Calculated properties

Compound & Symmetry & Method & Theoretical electronic band gap [eV] \\
\hline
rhombohedral LaSeI & R-3m, #166 & HSE06+D3 & 3.25 \\
ReAl2 & I4/mmm & r²SCAN & 0.00 \\